Computed values

rhombohedral ordered GeSe0.5S0.5 [R3m]; r2SCAN+rVV10; valence-band hole effective mass within the ab plane 1.5 m0; effective hole mass along the crystallographic c axis 0.20 m0
rhombohedral NaLi2TlBr6 [R3]; r2SCAN+rVV10; valence-band hole effective mass within the ab plane 3.0 m0; effective hole mass along the crystallographic c axis 4.2 m0